Computed values

monoclinic Al8 Au1 Pd7 (space group Cm); HSE06; N(E) within ~0.4 eV of EF: 0.297 states/eV per atom
orthorhombic Nb1 O8 Zr3 (space group Pmm2); r2SCAN; N(E) within ~0.4 eV of EF: 0.330 states/eV per atom
Zn6CTeCl6 (space group P4/mmm); PBEsol; N(E) within ~0.4 eV of EF: 0.191 states/eV per atom
tetragonal Au4 Ni3 (space group I4/mmm), ferromagnetic order; PBEsol; N(E) within ~0.4 eV of EF: 1.152 states/eV per atom; spin polarization near the Fermi level: -27.37 %; highest spin moment of any atom: 0.486 μ_B
Mg2Cu3Si-type Mn2Co3Ge, under biaxial strain of -0.5% in the (11-20) plane; r2SCAN+rVV10; N(E) within ~0.4 eV of EF: 0.584 states/eV per atom; spin polarization near the Fermi level: -45.81 %; highest spin moment of any atom: 3.886 μ_B
monoclinic Fe2 N1 S3 (space group C2/m), C2/m ordering, 0% unlike pairs; HSE06; N(E) within ~0.4 eV of EF: 0.081 states/eV per atom; spin polarization near the Fermi level: 0.26 %; highest spin moment of any atom: 1.780 μ_B
orthorhombic Ag1 S4 Sn1 Ti1 (space group Imma), +2% [001] uniaxial strain; HSE06; N(E) within ~0.4 eV of EF: 0.224 states/eV per atom
orthorhombic Mo1 Nb1 S4 (space group Amm2); HISS; N(E) within ~0.4 eV of EF: 0.315 states/eV per atom